At the r2SCAN meta-GGA level, a (1 1 1)-oriented surface of cubic bismuth gallium nitride (BiGa26N27) (Fm-3m, cubic) (remark: may be polar) shows a surface energy per unit area of 1.68 J m⁻².

At the r2SCAN meta-GGA level, orthorhombic calcium lead oxide (Ca7Pb3O2) (Cmmm, orthorhombic) shows a calculated band gap of 0.00 eV.